2H-niobium diselenide by r2SCAN+rVV10 => slope of ω(P) for the highest-energy phonon 3.0 cm-1/GPa, Grueneisen coefficient of the highest-lying vibrational mode 0.36, minimum mode Grüneisen parameter for frequencies at or above 50 cm-1 0.2, bulk modulus 36 GPa [experiment: bulk modulus = 41 GPa]
Na5NiO2S (P4/mmm, No. 123) by DFT-r2SCAN => slope of ω(P) for the highest-energy phonon 11.0 cm-1/GPa, Grueneisen coefficient of the highest-lying vibrational mode 0.63, minimum mode Grüneisen parameter for frequencies at or above 50 cm-1 0.12, bulk modulus 40 GPa